DFT results

Formula; Symmetry; Case; Theory; Mean density of states in a window of roughly ±0.2 eV centred on EF [states/eV per atom]
Ta2GaC MAX phase; P63/mmc; (10-10) surface, 5.4 Å film; DFT (PBEsol); 0.453
Ta2ZrN3; P-62m; (10-10) surface, 18.3 Å film; DFT (PBE); 0.353